First-principles data

amorphous InGaZnO4, Ga atom (with a share of the trapped electrons; neighbours O at 1.89, 1.90 and 1.95 Å; nearest metal Zn at 2.50 Å; 1.47 Å from the defect) at an O vacancy (charge 0; the missing O was bonded to 1 Ga and 2 Zn; nearest metals Ga at 1.5 Å, Zn at 1.5 Å, Zn at 2.2 Å, Ga at 3.2 Å and Ga at 3.6 Å) by DFT-r2SCAN (remark: such values missed their lab check; a learned potential made the glass) -> ⁷¹Ga quadrupole coupling constant (C_Q) -18.7 MHz, η (EFG) 0.46